We ran r2SCAN+rVV10 on LiCs3F4 (#167) and found that its V/N is 22 A^3/atom.
We ran AMSET without the carriers' screening of phonons (r2SCAN's bands fitted to HSE06's, with spin-orbit coupling) on ScAgTe2 (#160) (temperature: 900, bands: hse06, carriers: electrons, doping: 19) and found that its Seebeck coefficient calculated with AMSET at 900 K and an electron concentration of 10¹⁹ cm⁻³ is -470 uV/K, its peak n-type thermoelectric power factor S²σ at 900 K from AMSET is 25.8 μW/(cm K²), its AMSET power factor at 900 K and optimal electron doping along the most favourable axis is 34.3 μW/(cm K²), its n-type power factor anisotropy at 900 K (AMSET, best-axis peak over worst-axis value at the same doping) is 3.9 and its maximum n-type thermoelectric figure of merit at 900 K for an assumed κL is 1.25.
We ran DFT (r2SCAN) on Cu3K2O2I (#166) and found that its magnetic moment per atom is 0.0 μB per atom.
We ran DFT (r2SCAN) on Au6RhLi4Ge6 (#229) and found that its formation energy per atom is -0.3 eV atom⁻¹.